DFT results

[DFT-r2SCAN] Cu3HgS3 (space group P-4m2), non-spin-polarized: density ρ = 6.31 g/cm3, atomisation energy per atom = 3.21 eV atom⁻¹, DOS at the Fermi level = 0.448 per eV per atom
[DFT-r2SCAN] BaAu3Ge (space group P4/nmm): mean atomic volume = 23.5 Å³/atom
[DFT-r2SCAN] SrPdCd2 (space group Cmcm): bulk modulus B = 49 GPa
[DFT-HSE06] Nb2BrCl (space group P-6): computed band gap = 0.00 eV
[DFT-r2SCAN] LiLu2CuTe4 (space group P3m1): magnetic moment = 0.00 Bohr magnetons per atom
[DFT-r2SCAN] TlNdS2 (space group R-3m) (remark: 4f moments left out): magnetic moment = 0.00 Bohr magnetons per atom
[DFT-HSE06] TlYZrS6 (space group Imm2): computed min. direct gap = 1.81 eV
[DFT-r2SCAN] TlAuF4 (space group P31): mean atomic volume = 18.6 Å³/atom